With rev-vdW-DF2, we obtain for SiH2(CH3)2 adsorbed on Mo(110) (remark: this method missed its lab check on binding energies; some starts fell apart, so it may be short-lived) an adsorption Gibbs free energy ΔG_ads(T, p) at T = 200 °C and p = 10 Pa, harmonic approximation of -0.92 eV, an adsorption Gibbs free energy ΔG_ads(T, p) at T = 300 °C and p = 10 Pa, harmonic approximation of -0.66 eV and an adsorption Gibbs free energy ΔG_ads(T, p) at T = 400 °C and p = 10 Pa, harmonic approximation of -0.41 eV.
With DD-PBE0, we obtain for H interstitial in low-density amorphous InGaZnO4 (4.75 g/cm³) (sample #3 (168 atoms), Fermi level at the CBM, relative to ½H2) (remark: a learned potential made the glass; not checked against measurements) an E_f at the most stable site (q = +1) of -0.53 eV and a defect formation energy at the lowest-energy site (q = -1, only the hydride counted for q = -1) of -0.56 eV.
Calculations on Ga,Sc-codoped polar orthorhombic (Pca2_1) Hf0.5Zr0.5O2 with Ga on 3.12% and Sc on 3.12% of the cation sites and compensating vacancies on 1.56% of the O sites (zero external stress, one special quasi-random Hf15Zr15GaScO63 cell, domain-wall-free switching with interchange of the spacer and polar layers) with DFT-PBEsol (remark: not checked against measurements) yield an energy of the switched state referenced to the as-built state, dopants staying on the same sites of 19.6 meV per formula unit and a P_s along c (ΔP/2) of 49.0 μC cm⁻².
Calculations on the reaction cyclo[C(CH2CH3)(SiI)CHCHCHCH]* → (EtCp)* + SiI* on Ni/Si-terminated NiSi(111) with r²SCAN+rVV10//rev-vdW-DF2 (remark: the same calculation in rev-vdW-DF2 missed its lab check) yield a forward barrier E_a,fwd, referenced to the adsorbed reactant of 0.81 eV.
With PBE0-D3(BJ), we obtain for the gas-phase reaction AlH2(SMe) → AlH + MeSH (remark: not checked against measurements) an enthalpy of activation, ΔH‡, at T = 298 K for one step of 246.9 kJ mol⁻¹ and a molar entropy of activation for one step at 298 K and 1 bar of 4 J/(mol K).
With scalar-relativistic Hartree-Fock, we obtain for the Lu–Os pair (neutral atoms, isolated) (lowest-energy state found, zero impact parameter, as a function of c.m. collision energy) (remark: not checked against measurements; lacks spin-orbit coupling, which matters here) a distance of closest approach at 3 eV of 1.923 Å, a distance of closest approach at 10 eV of 1.669 Å, a distance of closest approach at 30 eV of 1.440 Å and a distance of closest approach at 100 eV of 1.194 Å.
With DFT-r2SCAN, we obtain for an O atom (bonded to 1 In and 2 Ga; to 2 In and 2 Ga without the defect; 3.22 Å from the defect) at an O vacancy (charge 0; the missing O was bonded to 1 In and 2 Ga; nearest metals Ga at 1.6 Å, In at 2.2 Å, Ga at 3.1 Å, Ga at 3.7 Å and In at 3.8 Å) in amorphous In-Ga-O with In:Ga = 1:1 (remark: such values missed their lab check; a learned potential made the glass) a ¹⁷O NMR quadrupolar coupling parameter C_Q of 4.37 MHz and an electric field gradient asymmetry parameter of 0.68.
Calculations on an O vacancy near the interface of HfO2/SiO2 on the Si(001) substrate (2.1 Å into the amorphous SiO2 from interface 3, the second interface of SiO2 with HfO2, total charge 0, reaction: Si-Si + H2 → Si-H + H-Si) with DFT-r2SCAN (remark: one path at one site in one model; not checked against measurements) yield a forward activation energy of 1.56 eV, a reverse energy barrier of 3.39 eV and a total-energy change from initial to final state of -1.83 eV.
Calculations on the gas-phase reaction IrCp(C2H4)2 → IrCp(C2H4) + C2H4 with PBE0-D3(BJ) yield a d_min(Ir-C) to the leaving ligand in the reactant of 2.101 Å, a maximum Ir-C distance to the leaving ligand in the reactant of 2.108 Å, a total Wiberg-Mayer bond order to the leaving ligand of 1.17, a Bader charge of the leaving ligand in the reactant of -0.20 e and a D_e to unrelaxed fragments of 343 kJ mol⁻¹.
With r²SCAN with HSE06 band edges, we obtain for a F atom occupying an As lattice site in cubic AlAs (remark: a further charge may be stable) a highest stable charge state of 2 e and a lowest stable charge state of 0.00 e.
Calculations on MoOF4 adsorbed on a full inhibitor layer of bis(dimethylamino)dimethylsilane (bound by SiMe2(NMe2)2 + H* → SiC4H12N* + C2H7N; 2.1 per nm²) on amorphous SiO2 with 4.1 OH per nm² (1.45 nm² cell) with transition-state theory on rev-vdW-DF2//r²SCAN+rVV10 (remark: not checked against measurements; one patch of a glass that a learned potential made; the slab has a lower form; with estimated vibrations) yield an Arrhenius E_a for molecular desorption at 400 °C of 0.90 eV, a log10 of the rate coefficient for molecular desorption in s⁻¹ at 250 °C of 9.4, a log10 of the rate coefficient for molecular desorption in s⁻¹ at 400 °C of 11.4 and a log10 of the rate coefficient for molecular desorption in s⁻¹ at 550 °C of 12.6.
Calculations on a Ti atom occupying a Hf lattice site in monoclinic HfO2 [P2_1/c] with DD-RSH-CAM (remark: this method missed its lab check on levels) yield a ZPL energy for hole capture by the -1 charge state of 4.13 eV, a lattice reorganization energy λ (h⁺ capture, initial q = -1) of 1.13 eV, a mean phonon energy of the q → q + 1 hole-capture transition with q = -1 of 76 meV, a lower bound on the Huang–Rhys factor S for hole capture in charge state -1 of 14.9, a classical activation barrier to radiationless hole capture at a centre of charge -1 of 1.97 eV and an emission maximum assuming radiative hole capture by a center of charge -1 of 2.99 eV.
With one-shot HSE06 on r²SCAN+rVV10 orbitals and geometries, we obtain for a substrate-free ZrO2 film 5 cation layers thick, cut parallel to the (211) plane of the antipolar Pbca crystal (ε_∥ = +1.5% (biaxial), both faces clean, (hkl) in the 10.1 × 5.3 × 5.1 Å setting) (remark: not checked against measurements; the k-mesh can miss a band edge) a bulk-referenced electron affinity (average of the two surfaces) of 2.57 eV.
With RPBE, we obtain for TiN [Fm-3m] (compressive loading in the [111] direction, uniaxial stress state) (remark: not checked against measurements) an ideal strength in compression (first peak of true stress vs. strain) of 66.1 GPa and a nominal compressive strain at the stress maximum of 19.3 %.
Calculations on Ca2Pd3Sb4 [I4/mmm] (DFT-r2SCAN optimised crystal structure) with r²SCAN+SOC + Boltzmann transport with a constant mean free path (remark: the same calculation in r2SCAN missed its lab check; a component's sign depends on the scattering that is assumed; may not be converged; so anisotropic that a polycrystal's value can lie far from the mean) yield an ordinary low-field Hall coefficient R_H for B ∥ a at 295 K (negative for electrons) of 2.71 ×10⁻¹⁰ m³/C, an ordinary Hall resistivity per unit field ρ_H/B at 295 K for weak B along c (negative for electron-like conduction) of 0.890 ×10⁻¹⁰ m³/C and an ordinary R_H at 295 K (low-field limit, directional average, negative if electron-like) of 2.10 ×10⁻¹⁰ m³/C.
With DFT-r2SCAN, we obtain for B on Si's site next to interstitial C in diamond cubic Si [Fd-3m] (in its lowest form at each charge) (remark: one charge would lose its carrier to a band) an acceptor ionization energy (0/1-) of 0.82 eV, a pressure coefficient of the (0/-1) charge transition level with respect to the valence band edge of -13 meV/GPa and a pressure coefficient of the (0/-1) transition level relative to the conduction band, as depth below the CBM of -5 meV/GPa.
Calculations on polar orthorhombic (Pca21) Hf0.5Zr0.5O2 with Ce on 25% of the cation sites (no applied stress, one SQS realization with cell contents Hf12Zr12Ce8O64) with r²SCAN+rVV10 yield a mean Ce charge state from Bader partitioning, positive for electron loss of 2.41 e, a mean Hf charge state from Bader partitioning, positive for electron loss of 2.73 e, a mean Zr charge state from Bader partitioning, positive for electron loss of 2.69 e and a mean O charge state from Bader partitioning, positive for electron loss of -1.32 e.
Calculations on the reaction Ti(CH3C(CH2)CH3)(N(CH3)2)2Cl* → Ti(N(CH3)2)2Cl* + CH3C(CH2)CH3* on Al-terminated Al3Ti(110) with r²SCAN+rVV10//rev-vdW-DF2 (remark: the same calculation in rev-vdW-DF2 missed its lab check; may include the slab's own magnetism) yield a forward barrier E_a,fwd, referenced to the adsorbed reactant of 0.46 eV.
Calculations on the reaction SiF2CH3* → CH3* + SiF2* on Si-terminated IrSi(011) (axes b < a < c) with RPBE//rev-vdW-DF2 yield a forward barrier E_a,fwd, referenced to the adsorbed reactant of 0.67 eV.
With scalar-relativistic r²SCAN, we obtain for the C–Tl pair (neutral atoms, isolated) (lowest electronic state located, positive if the negative end points away from Tl) a dipole at 0.5 Å internuclear separation of -0.72 D, a dipole at 0.6 Å internuclear separation of -2.10 D, a dipole at 0.7 Å internuclear separation of -1.51 D, a dipole at 0.8 Å internuclear separation of -1.05 D, a dipole at 0.9 Å internuclear separation of -0.46 D and a dipole at 1 Å internuclear separation of 0.22 D.
Calculations on an isolated pair of neutral Ge and Ru atoms (lowest electronic state found, relative to the separate atoms) with scalar-relativistic MP2 (remark: not checked against measurements) yield an interaction energy ΔE_int at 0.9 Å of 239.9 eV, an interaction energy ΔE_int at 1 Å of 151.3 eV, an interaction energy ΔE_int at 1.1 Å of 94.97 eV, an interaction energy ΔE_int at 1.2 Å of 57.67 eV, an interaction energy ΔE_int at 1.3 Å of 34.39 eV and an interaction energy ΔE_int at 1.4 Å of 19.52 eV.
Calculations on Pt_3 adsorbed on pristine β-Si3N4(0001) (best structure from the search, no reaction with the substrate) with rev-vdW-DF2 (remark: the same calculation in r2SCAN+rVV10 missed its lab check; a much lower form may have been missed; the program warned about an electronic state; the surface is metastable, as it has a lower form) yield a cluster binding energy per atom with respect to atoms in vacuum (> 0 if bound) of 5.73 eV.
With DFT-r2SCAN, we obtain for an In atom (bonded to 5 O; to 6 O without the defect; 2.57 Å from the defect) at an O vacancy (charge +2; the missing O was bonded to 4 In; nearest metals In at 2.2 Å, In at 2.5 Å, In at 2.6 Å, In at 2.6 Å and Zn at 2.9 Å) in amorphous In-Zn-O with In:Zn = 1:3 (remark: such values missed their lab check, which had only other elements; a learned potential made the glass) a ¹¹⁵In nuclear quadrupole coupling constant (C_Q) of 367 MHz and an electric field gradient asymmetry parameter of 0.20.
With DD-RSH-CAM, we obtain for a Pt atom occupying an Al lattice site in ordered Ga0.125Al0.875N [Cm] (alloy with ordered site occupancy, 2a crystallographic site with 4 adjacent nitrogen atoms, 1.90 Å away on average) a d_NN(Pt–N) at q = 0 of 2.09 Å, a distance of the Pt atom from the lattice site, charge 0 of 0.03 Å, a d_NN(Pt–N) at q = -1 of 2.13 Å, a distance of the Pt atom from the lattice site, charge -1 of 0.24 Å, a d_NN(Pt–N) at q = -2 of 2.11 Å and a distance of the Pt atom from the lattice site, charge -2 of 0.41 Å.